{"formula": "monoclinic CaFe3O13P3", "sg": "P21/m", "xc": "r2SCAN+U shifted to the HSE06 gap", "E_onset (direct absorption, α = 1/μm) [eV]": 3.59, "theoretical excess of the optical onset over the energy gap [eV]": 0.25, "E_onset (direct absorption, α = 10/μm) [eV]": 3.95, "optical absorption coefficient for vertical transitions at a wavelength of 589 nm [per μm]": 0.00, "ideal solar cell efficiency for a 0.5 μm thick absorber with direct absorption only [%]": 0.9}
{"formula": "triclinic C8H9N3O2", "sg": "P-1", "xc": "r2SCAN+rVV10 shifted to the HSE06 gap", "E_onset (direct absorption, α = 1/μm) [eV]": 4.40, "theoretical excess of the optical onset over the energy gap [eV]": 0.12, "E_onset (direct absorption, α = 10/μm) [eV]": 4.43, "optical absorption coefficient for vertical transitions at a wavelength of 589 nm [per μm]": 0.00, "ideal solar cell efficiency for a 0.5 μm thick absorber with direct absorption only [%]": 0.0}
{"formula": "tetragonal OsCs2O2Br4", "sg": "I4/mmm", "xc": "r2SCAN+rVV10 shifted to the HSE06 gap", "E_onset (direct absorption, α = 1/μm) [eV]": 3.81, "theoretical excess of the optical onset over the energy gap [eV]": 1.00, "E_onset (direct absorption, α = 10/μm) [eV]": 4.10, "optical absorption coefficient for vertical transitions at a wavelength of 589 nm [per μm]": 0.00, "ideal solar cell efficiency for a 0.5 μm thick absorber with direct absorption only [%]": 1.3}
{"formula": "orthorhombic TaLaO4", "xc": "r2SCAN shifted to the HSE06 gap", "E_onset (direct absorption, α = 1/μm) [eV]": 5.27, "theoretical excess of the optical onset over the energy gap [eV]": 0.33, "E_onset (direct absorption, α = 10/μm) [eV]": 5.57, "optical absorption coefficient for vertical transitions at a wavelength of 589 nm [per μm]": 0.00, "ideal solar cell efficiency for a 0.5 μm thick absorber with direct absorption only [%]": 0.0}
{"formula": "RbKCoBr4", "sg": "P21/m", "xc": "r2SCAN+U+rVV10 shifted to the HSE06 gap", "E_onset (direct absorption, α = 1/μm) [eV]": 4.32, "theoretical excess of the optical onset over the energy gap [eV]": 0.08, "E_onset (direct absorption, α = 10/μm) [eV]": 4.48, "optical absorption coefficient for vertical transitions at a wavelength of 589 nm [per μm]": 0.00, "ideal solar cell efficiency for a 0.5 μm thick absorber with direct absorption only [%]": 0.0}
{"formula": "C4H8N2O", "sg": "P21/c", "xc": "r2SCAN+rVV10 shifted to the HSE06 gap", "E_onset (direct absorption, α = 1/μm) [eV]": 6.43, "theoretical excess of the optical onset over the energy gap [eV]": 0.15, "E_onset (direct absorption, α = 10/μm) [eV]": 6.63, "optical absorption coefficient for vertical transitions at a wavelength of 589 nm [per μm]": 0.00, "ideal solar cell efficiency for a 0.5 μm thick absorber with direct absorption only [%]": 0.0}
{"formula": "monoclinic C6H8N2", "sg": "P21/c", "xc": "r2SCAN+rVV10 shifted to the HSE06 gap", "E_onset (direct absorption, α = 1/μm) [eV]": 4.25, "theoretical excess of the optical onset over the energy gap [eV]": 0.24, "E_onset (direct absorption, α = 10/μm) [eV]": 5.06, "optical absorption coefficient for vertical transitions at a wavelength of 589 nm [per μm]": 0.00, "ideal solar cell efficiency for a 0.5 μm thick absorber with direct absorption only [%]": 0.0}
{"formula": "C6H12N6O10Zn", "sg": "P-1", "xc": "r2SCAN+rVV10 shifted to the HSE06 gap", "E_onset (direct absorption, α = 1/μm) [eV]": 4.28, "theoretical excess of the optical onset over the energy gap [eV]": 0.20, "E_onset (direct absorption, α = 10/μm) [eV]": 4.37, "optical absorption coefficient for vertical transitions at a wavelength of 589 nm [per μm]": 0.00, "ideal solar cell efficiency for a 0.5 μm thick absorber with direct absorption only [%]": 0.0}
{"formula": "trigonal CmSiBO5", "sg": "P31", "xc": "r2SCAN shifted to the HSE06 gap", "E_onset (direct absorption, α = 1/μm) [eV]": 6.74, "theoretical excess of the optical onset over the energy gap [eV]": 0.19, "E_onset (direct absorption, α = 10/μm) [eV]": 7.99, "optical absorption coefficient for vertical transitions at a wavelength of 589 nm [per μm]": 0.00, "ideal solar cell efficiency for a 0.5 μm thick absorber with direct absorption only [%]": 0.0}
{"formula": "monoclinic TlLuC2O6", "sg": "C2/c", "xc": "r2SCAN shifted to the HSE06 gap", "E_onset (direct absorption, α = 1/μm) [eV]": 6.02, "theoretical excess of the optical onset over the energy gap [eV]": 0.23, "E_onset (direct absorption, α = 10/μm) [eV]": 6.16, "optical absorption coefficient for vertical transitions at a wavelength of 589 nm [per μm]": 0.00, "ideal solar cell efficiency for a 0.5 μm thick absorber with direct absorption only [%]": 0.0}
{"formula": "RbLiPb2Cl6", "sg": "R3", "xc": "r2SCAN shifted to the HSE06 gap+SOC", "E_onset (direct absorption, α = 1/μm) [eV]": 3.21, "theoretical excess of the optical onset over the energy gap [eV]": 0.05, "E_onset (direct absorption, α = 10/μm) [eV]": 3.75, "optical absorption coefficient for vertical transitions at a wavelength of 589 nm [per μm]": 0.00, "ideal solar cell efficiency for a 0.5 μm thick absorber with direct absorption only [%]": 2.6}
{"formula": "monoclinic AgGeF5", "sg": "C2/c", "xc": "r2SCAN shifted to the HSE06 gap", "E_onset (direct absorption, α = 1/μm) [eV]": 5.02, "theoretical excess of the optical onset over the energy gap [eV]": 0.65, "E_onset (direct absorption, α = 10/μm) [eV]": 7.88, "optical absorption coefficient for vertical transitions at a wavelength of 589 nm [per μm]": 0.00, "ideal solar cell efficiency for a 0.5 μm thick absorber with direct absorption only [%]": 0.0}
{"formula": "α-Tl2Te2O5", "xc": "r2SCAN+rVV10 shifted to the HSE06 gap", "E_onset (direct absorption, α = 1/μm) [eV]": 3.69, "theoretical excess of the optical onset over the energy gap [eV]": 0.29, "E_onset (direct absorption, α = 10/μm) [eV]": 3.93, "optical absorption coefficient for vertical transitions at a wavelength of 589 nm [per μm]": 0.00, "ideal solar cell efficiency for a 0.5 μm thick absorber with direct absorption only [%]": 0.7}
{"formula": "orthorhombic MgFe2O9P2", "sg": "Pnma", "xc": "r2SCAN+U shifted to the HSE06 gap", "E_onset (direct absorption, α = 1/μm) [eV]": 3.36, "theoretical excess of the optical onset over the energy gap [eV]": 0.07, "E_onset (direct absorption, α = 10/μm) [eV]": 3.67, "optical absorption coefficient for vertical transitions at a wavelength of 589 nm [per μm]": 0.00, "ideal solar cell efficiency for a 0.5 μm thick absorber with direct absorption only [%]": 1.9}
{"formula": "tetragonal AlRbF4", "sg": "P4/mmm", "xc": "r2SCAN shifted to the HSE06 gap", "E_onset (direct absorption, α = 1/μm) [eV]": 9.85, "theoretical excess of the optical onset over the energy gap [eV]": 0.45, "E_onset (direct absorption, α = 10/μm) [eV]": 10.69, "optical absorption coefficient for vertical transitions at a wavelength of 589 nm [per μm]": 0.00, "ideal solar cell efficiency for a 0.5 μm thick absorber with direct absorption only [%]": 0.0}
{"formula": "monoclinic BeKRbI4", "sg": "P21/m", "xc": "r2SCAN+rVV10 shifted to the HSE06 gap", "E_onset (direct absorption, α = 1/μm) [eV]": 5.13, "theoretical excess of the optical onset over the energy gap [eV]": 0.18, "E_onset (direct absorption, α = 10/μm) [eV]": 5.67, "optical absorption coefficient for vertical transitions at a wavelength of 589 nm [per μm]": 0.00, "ideal solar cell efficiency for a 0.5 μm thick absorber with direct absorption only [%]": 0.0}
{"formula": "rhombohedral ScLu3O6", "sg": "R-3", "xc": "r2SCAN shifted to the HSE06 gap", "E_onset (direct absorption, α = 1/μm) [eV]": 6.01, "theoretical excess of the optical onset over the energy gap [eV]": 0.06, "E_onset (direct absorption, α = 10/μm) [eV]": 6.67, "optical absorption coefficient for vertical transitions at a wavelength of 589 nm [per μm]": 0.00, "ideal solar cell efficiency for a 0.5 μm thick absorber with direct absorption only [%]": 0.0}
{"formula": "triclinic C14H32N6", "sg": "P-1", "xc": "r2SCAN+rVV10 shifted to the HSE06 gap", "E_onset (direct absorption, α = 1/μm) [eV]": 5.40, "theoretical excess of the optical onset over the energy gap [eV]": 0.20, "E_onset (direct absorption, α = 10/μm) [eV]": 5.53, "optical absorption coefficient for vertical transitions at a wavelength of 589 nm [per μm]": 0.00, "ideal solar cell efficiency for a 0.5 μm thick absorber with direct absorption only [%]": 0.0}
{"formula": "rhombohedral CH3O4PZn", "sg": "R-3", "xc": "r2SCAN+rVV10 shifted to the HSE06 gap", "E_onset (direct absorption, α = 1/μm) [eV]": 6.94, "theoretical excess of the optical onset over the energy gap [eV]": 0.14, "E_onset (direct absorption, α = 10/μm) [eV]": 7.77, "optical absorption coefficient for vertical transitions at a wavelength of 589 nm [per μm]": 0.00, "ideal solar cell efficiency for a 0.5 μm thick absorber with direct absorption only [%]": 0.0}
{"formula": "Cs2CoP4O12", "sg": "P21/c", "xc": "r2SCAN+U shifted to the HSE06 gap", "E_onset (direct absorption, α = 1/μm) [eV]": 6.27, "theoretical excess of the optical onset over the energy gap [eV]": 1.21, "E_onset (direct absorption, α = 10/μm) [eV]": 8.11, "optical absorption coefficient for vertical transitions at a wavelength of 589 nm [per μm]": 0.00, "ideal solar cell efficiency for a 0.5 μm thick absorber with direct absorption only [%]": 0.0}
{"formula": "trigonal CsNaN2H4", "sg": "P3221", "xc": "r2SCAN shifted to the HSE06 gap", "E_onset (direct absorption, α = 1/μm) [eV]": 3.52, "theoretical excess of the optical onset over the energy gap [eV]": 0.21, "E_onset (direct absorption, α = 10/μm) [eV]": 5.13, "optical absorption coefficient for vertical transitions at a wavelength of 589 nm [per μm]": 0.00, "ideal solar cell efficiency for a 0.5 μm thick absorber with direct absorption only [%]": 1.1}
{"formula": "Rb2NaCdCl5", "sg": "Cmc21", "xc": "r2SCAN+rVV10 shifted to the HSE06 gap", "E_onset (direct absorption, α = 1/μm) [eV]": 5.10, "theoretical excess of the optical onset over the energy gap [eV]": 0.18, "E_onset (direct absorption, α = 10/μm) [eV]": 5.89, "optical absorption coefficient for vertical transitions at a wavelength of 589 nm [per μm]": 0.00, "ideal solar cell efficiency for a 0.5 μm thick absorber with direct absorption only [%]": 0.0}
{"formula": "MnNiDy2O6 double perovskite", "xc": "r2SCAN+U shifted to the HSE06 gap", "remark": "4f levels left out", "E_onset (direct absorption, α = 1/μm) [eV]": 3.36, "theoretical excess of the optical onset over the energy gap [eV]": 0.30, "E_onset (direct absorption, α = 10/μm) [eV]": 3.42, "optical absorption coefficient for vertical transitions at a wavelength of 589 nm [per μm]": 0.00, "ideal solar cell efficiency for a 0.5 μm thick absorber with direct absorption only [%]": 1.7}
{"formula": "orthorhombic PbCs2Cl3F", "sg": "Immm", "xc": "r2SCAN shifted to the HSE06 gap+SOC", "E_onset (direct absorption, α = 1/μm) [eV]": 2.86, "theoretical excess of the optical onset over the energy gap [eV]": 0.00, "E_onset (direct absorption, α = 10/μm) [eV]": 4.19, "optical absorption coefficient for vertical transitions at a wavelength of 589 nm [per μm]": 0.00, "ideal solar cell efficiency for a 0.5 μm thick absorber with direct absorption only [%]": 6.2}
{"formula": "monoclinic GaCuI2Br2", "sg": "C2", "xc": "r2SCAN+rVV10 shifted to the HSE06 gap", "E_onset (direct absorption, α = 1/μm) [eV]": 3.22, "theoretical excess of the optical onset over the energy gap [eV]": 0.11, "E_onset (direct absorption, α = 10/μm) [eV]": 3.51, "optical absorption coefficient for vertical transitions at a wavelength of 589 nm [per μm]": 0.00, "ideal solar cell efficiency for a 0.5 μm thick absorber with direct absorption only [%]": 2.7}
{"formula": "orthorhombic MgB4O7", "sg": "Cmcm", "xc": "r2SCAN shifted to the HSE06 gap", "E_onset (direct absorption, α = 1/μm) [eV]": 9.56, "theoretical excess of the optical onset over the energy gap [eV]": 0.62, "E_onset (direct absorption, α = 10/μm) [eV]": 10.05, "optical absorption coefficient for vertical transitions at a wavelength of 589 nm [per μm]": 0.00, "ideal solar cell efficiency for a 0.5 μm thick absorber with direct absorption only [%]": 0.0}
{"formula": "rhombohedral Ta2O11Se2", "sg": "R-3m", "xc": "r2SCAN+rVV10 shifted to the HSE06 gap", "E_onset (direct absorption, α = 1/μm) [eV]": 4.66, "theoretical excess of the optical onset over the energy gap [eV]": 0.20, "E_onset (direct absorption, α = 10/μm) [eV]": 4.78, "optical absorption coefficient for vertical transitions at a wavelength of 589 nm [per μm]": 0.00, "ideal solar cell efficiency for a 0.5 μm thick absorber with direct absorption only [%]": 0.0}
{"formula": "orthorhombic SnTi3O8", "sg": "Immm", "xc": "r2SCAN shifted to the HSE06 gap", "E_onset (direct absorption, α = 1/μm) [eV]": 3.94, "theoretical excess of the optical onset over the energy gap [eV]": 0.56, "E_onset (direct absorption, α = 10/μm) [eV]": 4.44, "optical absorption coefficient for vertical transitions at a wavelength of 589 nm [per μm]": 0.00, "ideal solar cell efficiency for a 0.5 μm thick absorber with direct absorption only [%]": 0.2}
{"formula": "monoclinic Np3PaK4O12", "sg": "C2/m", "xc": "r2SCAN shifted to the HSE06 gap", "E_onset (direct absorption, α = 1/μm) [eV]": 3.22, "theoretical excess of the optical onset over the energy gap [eV]": 0.21, "E_onset (direct absorption, α = 10/μm) [eV]": 3.25, "optical absorption coefficient for vertical transitions at a wavelength of 589 nm [per μm]": 0.00, "ideal solar cell efficiency for a 0.5 μm thick absorber with direct absorption only [%]": 2.8}
{"formula": "monoclinic C18H18O2S2", "sg": "P21/c", "xc": "r2SCAN+rVV10 shifted to the HSE06 gap", "E_onset (direct absorption, α = 1/μm) [eV]": 4.16, "theoretical excess of the optical onset over the energy gap [eV]": 0.19, "E_onset (direct absorption, α = 10/μm) [eV]": 4.16, "optical absorption coefficient for vertical transitions at a wavelength of 589 nm [per μm]": 0.00, "ideal solar cell efficiency for a 0.5 μm thick absorber with direct absorption only [%]": 0.0}
{"formula": "orthorhombic WCa2O5", "sg": "Pnma", "xc": "r2SCAN shifted to the HSE06 gap", "E_onset (direct absorption, α = 1/μm) [eV]": 4.23, "theoretical excess of the optical onset over the energy gap [eV]": 0.07, "E_onset (direct absorption, α = 10/μm) [eV]": 4.78, "optical absorption coefficient for vertical transitions at a wavelength of 589 nm [per μm]": 0.00, "ideal solar cell efficiency for a 0.5 μm thick absorber with direct absorption only [%]": 0.0}
{"formula": "monoclinic NpNa2Cs2S4", "sg": "C2/m", "xc": "r2SCAN+rVV10 shifted to the HSE06 gap", "E_onset (direct absorption, α = 1/μm) [eV]": 3.19, "theoretical excess of the optical onset over the energy gap [eV]": 0.52, "E_onset (direct absorption, α = 10/μm) [eV]": 3.37, "optical absorption coefficient for vertical transitions at a wavelength of 589 nm [per μm]": 0.00, "ideal solar cell efficiency for a 0.5 μm thick absorber with direct absorption only [%]": 4.1}